DFT results

According to r²SCAN+rVV10 with HSE06 band edges, P-4m2 Ga2AsP(001) [zincblende (100)] on top of Pnma SrSnO3(010), fit 3 has a valence offset (film less substrate) of 1.62 eV and a conduction offset (film less substrate) of -0.194 eV.
At the r²SCAN+rVV10 with HSE06 band edges level, Fm-3m CsF(100) on top of Fm-3m PbSe(100) shows a valence offset (film less substrate) of -4.03 eV and a conduction offset (film less substrate) of 3.01 eV.
At the r²SCAN+rVV10 with HSE06 band edges level, Fm-3m PbS(110) on top of R-3m B6As(10-11) shows a valence offset (film less substrate) of 0.999 eV and a conduction offset (film less substrate) of -1.95 eV.
At the r²SCAN+rVV10 with HSE06 band edges level, Fm-3m CaTe(100) on top of P3_221 SiO2(01-11) shows a valence offset (film less substrate) of 4.08 eV and a conduction offset (film less substrate) of -1.76 eV.
At the r²SCAN+rVV10 with HSE06 band edges level, Fd-3m Bi2Sn2O7(110) on top of P2_1/c Sr2B2O5(001) shows a valence offset (film less substrate) of -0.0686 eV and a conduction offset (film less substrate) of -2.73 eV.
According to r²SCAN+rVV10 with HSE06 band edges, F-43m AlSb(111)A on top of P6_322 BaAl2O4(0001), fit 2 has a valence offset (film less substrate) of 4.41 eV and a conduction offset (film less substrate) of 0.328 eV.
According to r²SCAN+rVV10 with HSE06 band edges, P4_2/mnm MgTa2O6(101) on top of P3_221 SiO2(10-10) has a valence offset (film less substrate) of 1.12 eV and a conduction offset (film less substrate) of -2.30 eV.
According to r²SCAN+rVV10 with HSE06 band edges, Pnnm PtO2(100) on top of P-4m2 InGaP2(112) [zincblende (110)] has a valence offset (film less substrate) of -0.548 eV and a conduction offset (film less substrate) of -0.215 eV.
At the r²SCAN+rVV10 with HSE06 band edges level, I4_1/amd ThCl4(100) on top of Fm-3m Rb2S(110) shows a valence offset (film less substrate) of -4.04 eV and a conduction offset (film less substrate) of -1.92 eV.
According to r²SCAN+rVV10 with HSE06 band edges, C2/c SrAl4O7(100) on top of Pm-3m CsCl(100) has a valence offset (film less substrate) of 0.146 eV and a conduction offset (film less substrate) of -0.851 eV.
According to r²SCAN+rVV10 with HSE06 band edges, Fm-3m YN(100) on top of F-43m GaP(100) has a valence offset (film less substrate) of -0.511 eV and a conduction offset (film less substrate) of -1.66 eV.
According to r²SCAN+rVV10 with HSE06 band edges, P-43m Cu3TaSe4(110) on top of I-42d CuInS2(110) has a valence offset (film less substrate) of 0.277 eV and a conduction offset (film less substrate) of 1.48 eV.
According to r²SCAN+rVV10 with HSE06 band edges, Pnnm OsP2(010) on top of P4_2/mnm SnO2(100) has a valence offset (film less substrate) of 2.07 eV and a conduction offset (film less substrate) of 0.590 eV.
According to r²SCAN+rVV10 with HSE06 band edges, I4_1/amd YVO4(100) on top of Fm-3m GeTe(111) has a valence offset (film less substrate) of -4.31 eV and a conduction offset (film less substrate) of -0.141 eV.
According to r²SCAN+rVV10 with HSE06 band edges, Fm-3m Xe(100) on top of Fd-3m Si(100) has a valence offset (film less substrate) of -3.14 eV and a conduction offset (film less substrate) of 2.72 eV.
At the r²SCAN+rVV10 with HSE06 band edges level, P2/c InNbO4(110) on top of C222_1 BaNb2O6(010), fit 2 shows a valence offset (film less substrate) of -0.906 eV and a conduction offset (film less substrate) of -0.379 eV.
At the r²SCAN+rVV10 with HSE06 band edges level, P6_3/mmc MoTe2(0001) on top of P-4m2 AlInAs2(100) [zincblende (110)], fit 2 shows a valence offset (film less substrate) of 0.201 eV and a conduction offset (film less substrate) of 0.0112 eV.
At the r²SCAN+rVV10 with HSE06 band edges level, R-3m B(11-20) on top of Fd-3m Ge(110) shows a valence offset (film less substrate) of -0.0480 eV and a conduction offset (film less substrate) of 1.33 eV.
According to r²SCAN+rVV10 with HSE06 band edges, P-62m CaAgP(10-10) on P-3m1 Li2CeP2(0001) has a valence offset (film less substrate) of 1.26 eV and a conduction offset (film less substrate) of -0.0342 eV.
According to r²SCAN+rVV10 with HSE06 band edges, P4/nmm Bi2OS2(001) on top of Fm-3m BaO(100), fit 2 has a valence offset (film less substrate) of -0.554 eV and a conduction offset (film less substrate) of -2.84 eV.
According to r²SCAN+rVV10 with HSE06 band edges, P-3m1 Pr2O2Se(01-11) on top of I-42d AgAlSe2(110), fit 2 (remark: 4f levels left out) has a valence offset (film less substrate) of 0.384 eV and a conduction offset (film less substrate) of 1.07 eV.
At the r²SCAN+rVV10 with HSE06 band edges level, I4/mmm Ba2SnO4(001) on top of F-43m SiC(110) shows a valence offset (film less substrate) of -2.25 eV and a conduction offset (film less substrate) of -0.0499 eV.
According to r²SCAN+rVV10 with HSE06 band edges, P-4m2 HgCdTe2(100) [zincblende (110)] on top of F-43m ZnS(110) has a valence offset (film less substrate) of 1.26 eV and a conduction offset (film less substrate) of -1.71 eV.
At the r²SCAN+rVV10 with HSE06 band edges level, Fm-3m Na2Te(110) on I41/amd TiO2(101) shows a valence offset (film less substrate) of 2.72 eV and a conduction offset (film less substrate) of 1.85 eV.